Computed values

β-Si3N4(0001) with 6.0 NH2 and 6.0 NH per nm², etch step (*N)2(*NH)Si(OH) + HF(g) → (*N)(*NH)SiF(OH) + *NH (HF breaking the Si-N back bond (to *N)), 1.50 nm² cell by r²SCAN+rVV10 (remark: this method missed its lab check on barriers; a higher saddle may lie on the way) => E$_{a}$ (from the adsorbed state) 1.90 eV, transition state energy E$_{TS}$ referenced to the free reactants 1.16 eV, ΔE‡_rev 1.15 eV
adsorbed CHCN on Co(0001) by optB88-vdW//rev-vdW-DF2 (remark: the same calculation in rev-vdW-DF2 missed its lab check) => formation energy taking CH$_{4}$(g), NH$_{3}$(g) and H$_{2}$(g) as reference states 3.32 eV
hydrogen interstitial near the interface between monoclinic ZrO$_{2}$(001) and amorphous SiO$_{2}$, host a-SiO$_{2}$, depth from interface 1: 6.3 Å, bonded neighbors: 1 O at q = +1, 1 Si at q = -1 by TASK (remark: one site in one model; shallow levels aren't counted; its depth differs with its charge) => stable charge state (E$_{F}$ at VBM of monoclinic ZrO$_{2}$) 1 e, defect charge state favoured when the Fermi level sits at the conduction-band minimum of m-ZrO$_{2}$ -1 e
reaction cyclo[C(CH2CH3)CH2CH2CHCH]* → EtCpH* + H* on Al/Ni-terminated NiAl(110), EtCpH: 1-ethylcyclopentadiene by optB88-vdW//rev-vdW-DF2 (remark: the same calculation in rev-vdW-DF2 missed its lab check) => forward activation barrier from the adsorbed reactant 0.70 eV